[HSE06+D3] SiCl4 [I-43m, #217]: mass density = 1.543 g/cm3, nearest-neighbor distance averaged over all atoms = 2.016 angstrom, average first-shell bond length around the Cl site = 2.016 angstrom [experiment: SiCl4 (phase not stated): density 1.9 g/cm³ (176 K)]
[PET-OMat-S (machine-learned potential)] AlMnNb6 [Pm-3, #200]: V/N = 17.1 Å^3/atom